Calculated properties

When PtMnF6 (10-10) (R-3) (d_slab = 4.5 Å) is calculated with DFT (PBEsol) (remark: not the ground state), the total magnetic moment per atom is 0.46 Bohr magnetons per atom.